{"formula": "WFeSi2 (tungsten iron silicide)", "sg": "P4/nmm", "xc": "r2SCAN meta-GGA", "density ρ [g/cm3]": 9.57, "energy above the convex hull of competing phases [meV/atom]": 67, "E_coh per atom [eV/atom]": 5.71, "DOS(E_F) [per eV per atom]": 0.28}
{"formula": "K1 Po2 Zn2", "sg": "P-1", "xc": "r2SCAN meta-GGA", "density ρ [g/cm3]": 5.96, "energy above the convex hull of competing phases [meV/atom]": 53, "E_coh per atom [eV/atom]": 2.14}
{"formula": "Au1 O6 Sb1 Zn2", "sg": "P21/c", "xc": "r2SCAN+rVV10", "density ρ [g/cm3]": 6.85, "energy above the convex hull of competing phases [meV/atom]": 132, "E_coh per atom [eV/atom]": 3.89}
{"formula": "Ca3TiO5 (calcium titanium oxide)", "sg": "C2/m", "case": "spin-paired calculation", "xc": "r2SCAN meta-GGA", "density ρ [g/cm3]": 3.35, "E_coh per atom [eV/atom]": 5.90}
{"formula": "Mg2IrO4 (magnesium iridium oxide)", "sg": "P2/m", "xc": "r2SCAN meta-GGA", "density ρ [g/cm3]": 7.31, "energy above the convex hull of competing phases [meV/atom]": 51, "E_coh per atom [eV/atom]": 5.18, "DOS(E_F) [per eV per atom]": 0.19}
{"formula": "intermetallic Ca3Sc", "sg": "P-3", "xc": "r2SCAN meta-GGA", "density ρ [g/cm3]": 1.79, "energy above the convex hull of competing phases [meV/atom]": 19, "E_coh per atom [eV/atom]": 2.55, "DOS(E_F) [per eV per atom]": 0.66}
{"formula": "Cs3AgO (cesium silver oxide)", "sg": "P63/mmc", "xc": "r2SCAN meta-GGA", "density ρ [g/cm3]": 4.27, "energy above the convex hull of competing phases [meV/atom]": 28, "E_coh per atom [eV/atom]": 2.23}
{"formula": "C1 O5 Sb1 Ti1", "sg": "C2/m", "xc": "r2SCAN+U+rVV10", "density ρ [g/cm3]": 3.88, "energy above the convex hull of competing phases [meV/atom]": 118}
{"formula": "Nb3Mn", "sg": "Pm-3n", "xc": "DFT (PBEsol)", "density ρ [g/cm3]": 8.67, "energy above the convex hull of competing phases [meV/atom]": 90, "DOS(E_F) [per eV per atom]": 1.03}
{"formula": "Li4SrIn4Ge4 (lithium strontium indium germanide)", "sg": "P-3m1", "xc": "r2SCAN meta-GGA", "density ρ [g/cm3]": 5.03, "energy above the convex hull of competing phases [meV/atom]": 52, "E_coh per atom [eV/atom]": 2.92, "DOS(E_F) [per eV per atom]": 0.10}
{"formula": "intermetallic BaTaAg", "sg": "P-3m1", "xc": "r2SCAN meta-GGA", "density ρ [g/cm3]": 7.05, "energy above the convex hull of competing phases [meV/atom]": 75, "E_coh per atom [eV/atom]": 4.39, "DOS(E_F) [per eV per atom]": 0.80}
{"formula": "orthorhombic lanthanum yttrium oxide", "xc": "r2SCAN meta-GGA", "density ρ [g/cm3]": 6.00, "energy above the convex hull of competing phases [meV/atom]": 16, "E_coh per atom [eV/atom]": 7.08}